DFT results

When MgW3O8 [P2/m] is calculated with r²SCAN+U, the atomic volume is 11.4 A^3/atom.

When MnZn2As2 [Ima2] is calculated with DFT (r2SCAN), the K0 is 65 GPa.